Compound & Space group & System & Method & Remark & Result \\
\hline
titanium(IV) selenide & P6$_3$mc & pressure: 1 GPa & r2SCAN+D3(BJ) & doubtful: the average over energy may be far from the value at the Fermi level itself, and can even change the other way & average DOS within approximately ±0.2 eV of the Fermi level 0.267 states/eV per atom \\
Cu$_3$SbTe$_4$ & Fmm2 & I$\bar{4}$2m-type ordering & HSE06 & - & calculated bandgap energy 0.0 eV \\
Pb2MgNSb & P4/mmm & - & PET-OMat-S (machine-learned potential) & - & mean atomic volume 24 Å3/atom \\
Ga2AlPAs2 & Imm2 & - & PBEsol & doubtful & effective mass of electrons 0.08 mₑ \\
Au$_2$Pb$_3$ & P6$_3$/mmc & - & HSE06 & - & mean atomic volume 27 Å3/atom \\
Mn$_4$Ru$_8$SbAs$_3$ & Pm$\bar{3}$m & - & r²SCAN & - & mean atomic volume 14 Å3/atom \\
InGaS3 & P61 & -4.5% uniaxial strain along [0001] & WC & - & hole effective mass m$_h$* harmonically averaged over directions 1.540 mₑ \\
CoPdNi & Imm2 & (001) biaxial strain, ε = +0.8% & EAM (force field) & - & strain energy per atom 1.147 meV/atom; direction-averaged in-plane stress σ$_{ip}$ (positive for tension) 1.825 GPa \\
In3CuAl3Ge2 & P-62m & - & MACE-MPA-0 (machine-learned potential) & - & Hill-averaged shear modulus G$_H$ 8.34 GPa; VRH-averaged elastic modulus E 23.85 GPa; C$_{11}$ 68.99 GPa; C$_{12}$ 61.91 GPa; C$_{13}$ 45.16 GPa; C$_{33}$ 69.73 GPa \\
PtAlIn & P4/nmm & - & HSE12+SOC & - & calculated bandgap energy 0.0 eV \\
Pt7Pd & Fm-3m & +2.25% biaxial strain in the (001) plane & EAM (force field) & - & mean atomic volume 15 Å3/atom \\
C15H26O3S & P1 & at 0.5 GPa & LDA & - & calculated E$_g$^dir 4.239 eV \\
Fe$_4$IrGa$_5$ & P4/mmm & keeping the Fe$_4$IrAl$_5$ lattice & PBEsol & - & net spin moment 0.2 μB/atom \\
C$_6$H$_{10}$BrNPbS$_2$ & P$\bar{1}$ & - & r2SCAN+D3(BJ) & doubtful & effective mass of electrons 1.86 mₑ \\
Ag2HgGeSe4 & Pmn21 & - & SevenNet-0 (machine-learned potential) & - & formation enthalpy -0.2 eV per atom \\
CeCoNiAs$_2$ & P4/nmm & -2.4% [110] uniaxial strain & r²SCAN & - & average DOS within approximately ±0.2 eV of the Fermi level 0.656 states/eV per atom; strain energy per atom 4.217 meV/atom; uniaxial stress (tension positive) -3.450 GPa \\